Calculated properties

Compound, Space group, System, Functional, Remark, Hole mass (harmonic mean over directions) [m_e]
tetragonal SnGe2SiSe8, P-4, -, WC, doubtful, 0.501
rhombohedral BaZnGe2O6, R-3, -, mBJ, doubtful, 2.872
trigonal HfTiPtS6, P3m1, -, r2SCAN+D3(BJ), doubtful, 1.028
tetragonal LiAg2TaSe4, I-4, -4.5% uniaxial strain along [100], HSE06, doubtful, 1.287
monoclinic Si2H2Cl4, P2_1/c, "+1.5% uniaxial strain along [001], other dimensions held", LDA, doubtful, 6.576
monoclinic LiAs3O8, C2/m, -, r2SCAN, doubtful, 2.414
In3GaAl6As6Sb4, C2, -, PBEsol, -, 0.123
orthorhombic RbLi2BrCl2, Immm, "+1.6% uniaxial strain along [010], other dimensions held", PBEsol, doubtful, 1.435
monoclinic Ca8Te3SeH8, C2/m, -, PBEsol, doubtful, 0.537
rhombohedral Hg2Mg3Te5, R3m, -, PBEsol, -, 0.126
monoclinic CsKI2O6, Pm, -, PBEsol, -, 0.625
orthorhombic KCs3I4, Cmmm, -, PBEsol, doubtful, 1.075
rhombohedral Mg2LaTaO6, R-3, +2% uniaxial strain along [11-20], AM05, doubtful, 2.512
trigonal HfSn2ZrSe8, P3m1, -, rev-vdW-DF2, -, 0.571
trigonal CaV2O6, P-31m, -, r2SCAN, -, 1.501
As4SO7, P-1, at 3 GPa, r2SCAN+D3(BJ), doubtful, 1.145